r2SCAN+rVV10 gives Y₈Sn₃SbTe₄ (R3̄m, #166) a CIELAB lightness of 68, a CIE 1976 a* coordinate of 0.00, a b* (CIELAB color) of 3 and a C* of 3.
DFT-r2SCAN gives Mn₃Ni (Fm3̄m, #225) a CIELAB lightness of 73, a CIE 1976 a* coordinate of -2, a b* (CIELAB color) of -4 and a C* of 4.
DFT-r2SCAN gives Sr5Au6 (Cmmm) a CIELAB lightness of 71, a CIE 1976 a* coordinate of 2, a b* (CIELAB color) of 0.00 and a C* of 2.
DFT-r2SCAN gives V₄GeAsN₂ (P6̄m2, #187) a CIELAB lightness of 79, a CIE 1976 a* coordinate of -1, a b* (CIELAB color) of 6 and a C* of 6.
DFT-r2SCAN gives Sc3Ge2 (R-3) a CIELAB lightness of 74, a CIE 1976 a* coordinate of 1, a b* (CIELAB color) of 5 and a C* of 5.
DFT-r2SCAN predicts that Ba₆Sr₂RhPt (Fm3̄m, #225) has a CIELAB lightness of 76, a CIE 1976 a* coordinate of 6, a b* (CIELAB color) of 4 and a C* of 7.
DFT-r2SCAN gives Sr₃Au₄In₄ (Immm, #71) a CIELAB lightness of 78, a CIE 1976 a* coordinate of 4, a b* (CIELAB color) of -1 and a C* of 4.
DFT-r2SCAN predicts that SrLaCu₂Si₂ (P3̄m1, #164) has a CIELAB lightness of 74, a CIE 1976 a* coordinate of 7, a b* (CIELAB color) of 20 and a C* of 21.